DFT results

[DFT-r2SCAN] L10 CoPd: net moment = 1.19 μB/atom; vs measured: CoPd (Fm-3m): saturation moment per atom = 1.16 μB (extrapolated to 0 K and infinite field, magnetic induction)
[DFT-r2SCAN] Cu₂GeTe₂Se [Imm2]: volume = 25.2 Å³/atom